Simulation summary

CaV2O4 in Fddd | r²SCAN+U (remark: the crystal is unstable) | energy release (−ΔE) for reaction with water ice 0.39 eV per molecule
MgV2O4 in #88 | r²SCAN+U | energy release (−ΔE) for reaction with water ice 0.14 eV per molecule
rock-salt BaO in Fm-3m | r²SCAN | energy release (−ΔE) for reaction with water ice 1.04 eV per molecule | first-step mass uptake from ice 11.7 %
LaCr3O6 in #62 | r²SCAN+U (remark: the crystal is unstable) | energy release (−ΔE) for reaction with water ice 0.74 eV per molecule